Simulation summary

Crystal, Space group, Case, Theory, Remark, Result
Ag2Al2S3Se, No. 5, "P on the S site (P_S) (site 1 of 2), substituted fraction x = 1/12", r2SCAN+rVV10, -, theoretical largest energy gap near the Fermi level 1.642 eV; theoretical gap between the highest occupied and lowest unoccupied levels 0.323 eV
BaCa3Al8, Cm, "Zn substituting for Al (site 2 of 4), 1 in 24", DFT (r2SCAN), -, density of states within about 0.4 eV of the Fermi energy 0.480 states/eV per atom
MnPdO4, C2/m, "sheet, 1 layer", rVV10, not the ground state, energy of cleavage 0.43 J/m2
Ba2CuZn (10-10), No. 194, film thickness 11.6 Å, HISS, "doubtful: the k-mesh, or the interpolation on it, may be too coarse", work function 2.56 eV